Computed values

tetragonal Ru$_{2}$IrSi$_{3}$ in P4/mmm was studied in r2SCAN, where its ρλ along the c-axis equals 15.71 10⁻¹⁶ Ω m².

Within r2SCAN, tetragonal Ca$_{3}$MgAg$_{2}$ in P4/mmm is found to have a ρλ along the c-axis of 12.15 10⁻¹⁶ Ω m².

trigonal Rh$_{2}$In$_{2}$Sn in P$\bar{3}$m1 was studied in r2SCAN, where its ρλ along the c-axis equals 17.80 10⁻¹⁶ Ω m².

Within r2SCAN, Ti2PtCuAl2 in P-6m2 is found to have a ρλ along the c-axis of 4.802 10⁻¹⁶ Ω m².

tetragonal Mg$_{2}$TaPt$_{3}$ in P4/mmm was studied in r2SCAN, where its ρλ along the c-axis equals 9.772 10⁻¹⁶ Ω m².

tetragonal Hf$_{2}$Au$_{3}$Li in P4mm (lattice fixed to that of Hf$_{2}$Au$_{3}$Cu) was studied in r2SCAN, where its ρλ along the c-axis equals 43.72 10⁻¹⁶ Ω m².

Within PBEsol, WMo5 in P-3m1 is found to have a ρλ along the c-axis of 6.263 10⁻¹⁶ Ω m².

tetragonal ScZrTe in P4/nmm was studied in r2SCAN, where its ρλ along the c-axis equals 26.06 10⁻¹⁶ Ω m².

tetragonal Y$_{3}$RhZn$_{2}$ in P4/mmm was studied in r2SCAN, where its ρλ along the c-axis equals 20.36 10⁻¹⁶ Ω m².

Within r2SCAN, tetragonal GePdNi$_{2}$Si$_{2}$ in P4mm is found to have a ρλ along the c-axis of 13.26 10⁻¹⁶ Ω m².

tetragonal HfAgGa$_{2}$ in P4/mmm was studied in r2SCAN, where its ρλ along the c-axis equals 10.43 10⁻¹⁶ Ω m².

SrRu2BGe2 in P4/mmm was studied in r2SCAN, where its ρλ along the c-axis equals 17.79 10⁻¹⁶ Ω m².